Calculated properties

Compound & Space group & Case & Method & Mean phonon Γ/ω at 300 K (r2SCAN+U BTE) [%] & Coherence fraction κ$_{C}$/κ$_{L}$ at 300 K (r2SCAN+U, BTE) [%] \\
\hline
Mg3VO4 & Pm-3m & temperature: 300, grain: 20 & Boltzmann equation in r2SCAN+U & 0.68 & 1.31 \\